DFT results

Compound, Symmetry, Case, Theory, Work function [eV]
TiRhPtZn, I-4m2, "(100) surface, 10.0 Å film", DFT-HSE06, 4.49
Co4Ni, "C2/m, no. 12", "(1 0 0) facet, 10.6 Å thin film", DFT-PBEsol, 4.63